First-principles data

| compound | case | theory | remark | result |
|---|---|---|---|---|
| aqueous cleavage of the B-O bond of B(OH)F-OSi(OH)3 (a cluster model of borosilicate glass) by F⁻ with NH4⁺ | extra explicit H2O: 3, etchant: 1 mol/L, preassociated, mechanism: associative | ωB97M-V/SMD//B3LYP-D4 | this method missed its lab check; the change with temperature is unreliable; rough, as its top isn't a saddle | largest free energy barrier at 80 °C measured from the reactants or any preceding minimum 79.4 kJ mol⁻¹; log10 of the per-bond transition state theory rate in s⁻¹ at 80 °C with 1 M preformed etchant complex 1.1 |
| the aqueous cleavage of the In-O bond of In(OH)2(H2O)-OIn(OH)2(H2O) (a cluster model of In2O3) by Cl⁻ | 3 further explicit waters, etchant at 1 mol/L, a path on which the metal first binds the new group | ωB97M-V/SMD//B3LYP-D4 | this method missed its lab check; the change with temperature is unreliable; the metal has fewer neighbors than in many solids, so may react far more easily than its film; the metal may hold too few waters; ωB97M-V's barriers on metals are below measured ones; forms with a further bridge, which can be much lower, were left out | largest free energy barrier at 80 °C measured from the reactants or any preceding minimum 43.7 kJ mol⁻¹; per-bond log10 TST rate (rate in s⁻¹) for 1 M etchant at T = 80 °C 6.4 |
| Si–N bond cleavage in Si(CH2SiH3)(OH)2-NHSiH3 (a cluster model of SiCN) by aqueous F⁻ in the presence of NH4⁺ | extra explicit H2O: 3, etchant: 1 mol/L, preassociated, mechanism: associative | ωB97M-V/SMD//B3LYP-D4 | this method missed its lab check; the change with temperature is unreliable; ωB97M-V's Si-N barriers are far below those from measured etch rates | largest free energy barrier at 80 °C measured from the reactants or any preceding minimum 62.6 kJ mol⁻¹; log10 of the per-bond transition state theory rate in s⁻¹ at 80 °C with 1 M preformed etchant complex 3.6 |
| the aqueous cleavage of the Ta-O bond of TaO(OH)2-OTaO(OH)2 (a cluster model of Ta2O5) by HF2⁻ | 2 further explicit waters, etchant at 1 mol/L, a path on which the metal first binds the new group | ωB97M-V/SMD//B3LYP-D4 | this method missed its lab check; the change with temperature is unreliable; the metal has fewer neighbors than in many solids, so may react far more easily than its film; the metal may hold too few waters; ωB97M-V's barriers on metals are below measured ones; forms with a further bridge, which can be much lower, were left out | largest free energy barrier at 80 °C measured from the reactants or any preceding minimum 70.5 kJ mol⁻¹; per-bond log10 TST rate (rate in s⁻¹) for 1 M etchant at T = 80 °C 2.4 |
| breaking of the Hf–O bond of cluster Hf(OH)3–OZr(OH)3 (model of doped or mixed HfO2) by OH⁻ ions in water | extra explicit H2O: 3, etchant: 1 mol/L, reaction type: hydrolysis | ωB97M-V/SMD//B3LYP-D4 | this method missed its lab check; the change with temperature is unreliable; the metal has fewer neighbors than in many solids, so may react far more easily than its film; the metal may hold too few waters; ωB97M-V's barriers on metals are below measured ones; forms with a further bridge, which can be much lower, were left out | largest free energy barrier at 80 °C measured from the reactants or any preceding minimum 64.2 kJ mol⁻¹; per-bond log10 TST rate (rate in s⁻¹) for 1 M etchant at T = 80 °C 3.4 |
| Al-N bond breaking by H2O, with assistance from NH3, in the water-solvated Al(OH)2(H2O)-NHAl(OH)2(H2O) cluster model of AlN | extra explicit H2O: 3, etchant: 1 mol/L, reaction type: hydrolysis | ωB97M-V/SMD//B3LYP-D4 | this method missed its lab check; the change with temperature is unreliable; the metal has fewer neighbors than in many solids, so may react far more easily than its film; the metal may hold too few waters; ωB97M-V's barriers on metals are below measured ones; forms with a further bridge, which can be much lower, were left out | largest free energy barrier at 80 °C measured from the reactants or any preceding minimum 47.8 kJ mol⁻¹; per-bond log10 TST rate (rate in s⁻¹) for 1 M etchant at T = 80 °C 5.8 |
| H3PO4-mediated Si–O bond cleavage of Si(OH)3-OH in water | extra explicit waters: 4, etchant: 1 M, mechanism: associative | ωB97M-V/SMD//B3LYP-D4 | this method missed its lab check; the change with temperature is unreliable | largest free energy barrier at 80 °C measured from the reactants or any preceding minimum 79.1 kJ mol⁻¹; per-bond log10 TST rate (rate in s⁻¹) for 1 M etchant at T = 80 °C 1.2; largest free energy barrier at 160 °C measured from the reactants or any preceding minimum 96.1 kJ mol⁻¹; per-bond log10 TST rate (rate in s⁻¹) for 1 M etchant at T = 160 °C 1.4 |
| the aqueous oxidation of the Si-C bond of SiF3-CH2SiH3 (a cluster model of SiC or SiCO) by peracetic acid | 3 further explicit waters, etchant at 1 mol/L, multistep oxidation | ωB97M-V/SMD//B3LYP-D4 | this method missed its lab check; the change with temperature is unreliable; probably too high, as this functional overestimates saddles with a long O-O bond | largest free energy barrier at 80 °C measured from the reactants or any preceding minimum 139.5 kJ mol⁻¹; per-bond log10 TST rate (rate in s⁻¹) for 1 M etchant at T = 80 °C -7.8 |
| Ge–H bond of the SiGe model cluster GeH(SiH3)2–H oxidized by aqueous H2O2 in the presence of HCl | 3 extra waters included explicitly, relative to the preassociated etchant at 1 M, single-step oxidation path | ωB97M-V/SMD//B3LYP-D4 | this method missed its lab check; the change with temperature is unreliable; B3LYP-D4 and ωB97M-V disagree, so the saddle may be misplaced; ωB97M-V's barriers for Ge and SiGe are far above those from measured etch rates | largest free energy barrier at 80 °C measured from the reactants or any preceding minimum 138.3 kJ mol⁻¹; log10 of the per-bond transition state theory rate in s⁻¹ at 80 °C with 1 M preformed etchant complex -7.6 |
| the aqueous cleavage of the Si-N bond of Si(CH3)(NH2)2-NHSiH3 (a cluster model of SiCN) by OH⁻ with N(CH3)4⁺ | 3 further explicit waters, etchant at 1 mol/L, its parts already together, associative path | ωB97M-V/SMD//B3LYP-D4 | this method missed its lab check; the change with temperature is unreliable; ωB97M-V's Si-N barriers are far below those from measured etch rates | largest free energy barrier at 80 °C measured from the reactants or any preceding minimum 82.9 kJ mol⁻¹; log10 of the per-bond transition state theory rate in s⁻¹ at 80 °C with 1 M preformed etchant complex 0.6 |
| wet-etch step in which aqueous HF2⁻ breaks the In-O bond of the In2O3 cluster model InCl2(H2O)-OIn(OH)2(H2O) | 3 extra explicit H2O, [etchant] = 1 M, incoming ligand coordinates to the metal first | ωB97M-V/SMD//B3LYP-D4 | this method missed its lab check; the change with temperature is unreliable; the metal has fewer neighbors than in many solids, so may react far more easily than its film; the metal may hold too few waters; ωB97M-V's barriers on metals are below measured ones; forms with a further bridge, which can be much lower, were left out | largest free energy barrier at 80 °C measured from the reactants or any preceding minimum 43.6 kJ mol⁻¹; per-bond log10 TST rate (rate in s⁻¹) for 1 M etchant at T = 80 °C 6.4 |
| cleavage of Si(OH)3-SiH2BH3⁻ at its Si-Si bond by OH⁻ in water, as a cluster model for boron-doped silicon | extra explicit waters: 3, etchant: 1 M, mechanism: associative | ωB97M-V/SMD//B3LYP-D4 | this method missed its lab check; the change with temperature is unreliable; continuum solvation is poor at so high a charge | largest free energy barrier at 80 °C measured from the reactants or any preceding minimum 89.3 kJ mol⁻¹; per-bond log10 TST rate (rate in s⁻¹) for 1 M etchant at T = 80 °C -0.3 |
| H3O⁺-mediated Si–C bond hydrolysis in Si(OH)3–CH3 (low-k SiCOH cluster model) in aqueous solution | 1 M etchant, +4 explicit H2O, dissociative route | ωB97M-V/SMD//B3LYP-D4 | this method missed its lab check; the change with temperature is unreliable; a structure keeps a stray imaginary mode; probably too high, as the hydronium must stay beside the bond | largest free energy barrier at 80 °C measured from the reactants or any preceding minimum 177.2 kJ mol⁻¹; per-bond log10 TST rate (rate in s⁻¹) for 1 M etchant at T = 80 °C -13.3; largest free energy barrier at 160 °C measured from the reactants or any preceding minimum 191.2 kJ mol⁻¹; per-bond log10 TST rate (rate in s⁻¹) for 1 M etchant at T = 160 °C -10.1 |
| aqueous cleavage of the Si-Si bond of SiF3-SiH2CH3 (a cluster model of carbon-doped silicon) by water | 3 additional explicit water molecules, pure water, associative mechanism | ωB97M-V/SMD//B3LYP-D4 | this method missed its lab check; the change with temperature is unreliable; a lower path may exist | largest free energy barrier at 80 °C measured from the reactants or any preceding minimum 137.8 kJ mol⁻¹; log10(k_Eyring/s⁻¹) per bond at 80 °C in pure water -7.5; largest free energy barrier at 160 °C measured from the reactants or any preceding minimum 151.5 kJ mol⁻¹; log10(k_Eyring/s⁻¹) per bond at 160 °C in pure water -5.3 |
| aqueous oxidation of the Si-Si bond of Si(SiH3)3-SiH3 (a silicon cluster model) by peracetic acid with HF | stepwise oxidation by 1 molar preassociated etchant with 3 added explicit waters | ωB97M-V/SMD//B3LYP-D4 | this method missed its lab check; the change with temperature is unreliable | largest free energy barrier at 80 °C measured from the reactants or any preceding minimum 122.1 kJ mol⁻¹; log10 of the per-bond transition state theory rate in s⁻¹ at 80 °C with 1 M preformed etchant complex -5.2 |
| Si–Si bond breaking by F⁻ attack on SiH(SiH3)2-SiH3 in water (cluster model for Si) | extra explicit waters: 4, etchant: 1 M, mechanism: associative | ωB97M-V/SMD//B3LYP-D4 | this method missed its lab check; the change with temperature is unreliable | largest free energy barrier at 80 °C measured from the reactants or any preceding minimum 115.5 kJ mol⁻¹; per-bond log10 TST rate (rate in s⁻¹) for 1 M etchant at T = 80 °C -4.2 |